{"compound": "NaBaAgHfSe4", "space_group": "I-4", "method": "r²SCAN", "volume [Å³ per atom]": 29.3}
{"compound": "Zn4SeTe3", "space_group": "Amm2", "method": "PBEsol", "shear sound speed (polycrystalline) [km/s]": 2.098, "Debye temperature (elastic) [K]": 233.9}
{"compound": "Ca2La4CoNi3", "space_group": "Cm", "system": "+2% biaxial strain in the (001) plane", "method": "r²SCAN+SOC", "density of electronic states g(E) within roughly 0.2 eV on either side of the Fermi level [states/eV per atom]": 0.829, "E_strain [meV/atom]": 4.815, "⟨σ_∥⟩ (tension positive) [GPa]": 1.380}
{"compound": "Sc2RuNi", "space_group": "Fm-3m", "method": "r²SCAN", "volume [Å³ per atom]": 16.0}
{"compound": "W5Mo4", "space_group": "I4/mmm", "system": "-1% biaxial strain in the (100) plane", "method": "PBEsol", "frequency of the lowest Γ-point optical mode (negative values denote imaginary frequencies) [cm⁻¹]": 121.9}
{"compound": "LiHfRhGe", "space_group": "F-43m", "method": "PET-MAD-S 1.6 (machine-learned potential)", "remark": "without LO-TO splitting", "ω_max(Γ) [cm⁻¹]": 366}
{"compound": "BaCdS2", "space_group": "R-3m", "method": "HSE06", "formation energy from the elements [eV/atom]": -1.32}
{"compound": "zinc-blende BP", "space_group": "F-43m", "system": "-2.4% uniaxial strain along [001], other dimensions held", "method": "optB88-vdW", "frequency of the lowest Γ-point optical mode (negative values denote imaginary frequencies) [cm⁻¹]": 823.9}
{"compound": "In4As2NP", "space_group": "Cm", "method": "r²SCAN", "frequency of the lowest Γ-point optical mode (negative values denote imaginary frequencies) [cm⁻¹]": 37.06}
{"compound": "CsBaP", "space_group": "P4/nmm", "method": "r²SCAN", "unit-cell edge length a [Å]": 5.678, "c-axis length [Å]": 8.130, "density ρ [g/cc]": 3.816, "nearest-neighbor distance averaged over all atoms [Å]": 3.426}
{"compound": "MgSc2HfO6", "space_group": "R3", "method": "LDA", "electron effective mass m* [m0]": 2.10}
{"compound": "Ti5Mo3", "space_group": "Im-3m", "method": "PBEsol", "Voigt-Reuss-Hill Poisson ratio ν_VRH": 0.394, "polycrystalline longitudinal sound velocity [km/s]": 5.572, "shear sound speed (polycrystalline) [km/s]": 2.326, "Debye temperature (elastic) [K]": 314.0}
{"compound": "Cs2AgBr", "space_group": "R3m", "method": "PBEsol", "volume [Å³ per atom]": 48.7}
{"compound": "orthorhombic NiGe", "space_group": "Pnma", "method": "r²SCAN+rVV10", "density of electronic states g(E) within roughly 0.2 eV on either side of the Fermi level [states/eV per atom]": 0.296}
{"compound": "CsAuS2", "space_group": "P4/mbm", "method": "r²SCAN", "volume [Å³ per atom]": 29.6}
{"compound": "MoVSe4", "space_group": "P-6m2", "method": "LDA", "maximum spin magnetic moment on a single atom [μB]": 0.629}
{"compound": "CoNi3V2Si6", "space_group": "Fmm2", "method": "PBEsol", "density of electronic states g(E) within roughly 0.4 eV on either side of the Fermi level [states/eV per atom]": 0.554, "shear modulus (VRH average) [GPa]": 79.06, "aggregate Young's modulus Y (VRH) [GPa]": 206.8, "largest normal-mode wavenumber at the simulation cell's Brillouin-zone center [cm⁻¹]": 400.0, "enthalpy of mixing ΔH_mix from the P-4m2 end members Co2VSi3 and Ni2VSi3 [meV/atom]": -19.10, "Voigt-Reuss-Hill Poisson ratio ν_VRH": 0.308}
{"compound": "Ti8LiPtCu2", "space_group": "C2/m", "method": "PBEsol", "remark": "doubtful: it relaxed to a cell whose proportions differ from the given one's by over 8%", "bulk modulus K [GPa]": 127}
{"compound": "TeSe2", "space_group": "C2/m", "system": "+1% uniaxial strain along [001]", "method": "r²SCAN+D3(BJ)", "remark": "without LO-TO splitting", "ω_max(Γ) [cm⁻¹]": 221}
{"compound": "Pb2CdSnSe4", "space_group": "R3m", "method": "HSE06", "unit-cell edge length a [Å]": 4.259, "c-axis length [Å]": 41.54, "density ρ [g/cc]": 7.341, "nearest-neighbor distance averaged over all atoms [Å]": 2.976, "shortest Sn–neighbor distance in the first coordination shell [Å]": 3.001, "first-shell Sn bond distance (max.) [Å]": 3.013}
{"compound": "Cd2GeSiAs4", "space_group": "I-42m", "method": "HSE06", "density of electronic states g(E) within roughly 0.4 eV on either side of the Fermi level [states/eV per atom]": 0.090}
{"compound": "BaSrZn4O6", "space_group": "C2/m", "method": "rigid-ion Morse (force field)", "volume [Å³ per atom]": 12.5}
{"compound": "Mg3Hg3Se5Te", "space_group": "P3m1", "method": "AM05", "volume [Å³ per atom]": 28.9}
{"compound": "BaPtAlSn2", "space_group": "Imm2", "method": "r²SCAN+SOC", "density of electronic states g(E) within roughly 0.2 eV on either side of the Fermi level [states/eV per atom]": 0.305}